DFT results

MgCu2SiSe4 [I-42m], (103) surface plane, Cu-terminated, with Se beneath, from the bulk band edges; r²SCAN; valence band maximum below the vacuum level 5.1 eV
FeSi64 [P-43m], (100) surface, ending in Si (out of 8 Si) over 8 Si, 8 Si, 8 Si, 8 Si, 8 Si and 8 Si, from the bulk band edges; r²SCAN; valence band maximum below the vacuum level 5.0 eV
Sr2LaCu2GaO7 [Ima2], (310) surface, ending in Cu over Ga, from the bulk band edges; HSE06; valence band maximum below the vacuum level 5.2 eV
CoV2Se4 [C2/m], (001) surface, ending in Se over half a plane of Co and V, from the bulk band edges; r²SCAN; valence band maximum below the vacuum level 5.4 eV
Ni2FeO2(BO3) [Pbam], (111) surface, ending in FeO (out of FeO2B) over O, OB (out of FeO2B) and Ni2O4, from the bulk band edges; r2SCAN+U; valence band maximum below the vacuum level 5.7 eV
Sr4Te3Se [P2/c], (10-1) surface plane, Sr4Te3Se-terminated, with Sr4Te3Se beneath, from the bulk band edges; r2SCAN+rVV10; valence band maximum below the vacuum level 4.7 eV
O1-NiO2 [P-3m1], (0001) surface, ending in O over Ni, from the bulk band edges; HSE06; valence band maximum below the vacuum level 9.4 eV
AlGa3N4 [Cm], (11-1) surface plane, GaAlN2-terminated, with Ga2N2 beneath, from the bulk band edges; r²SCAN; valence band maximum below the vacuum level 6.0 eV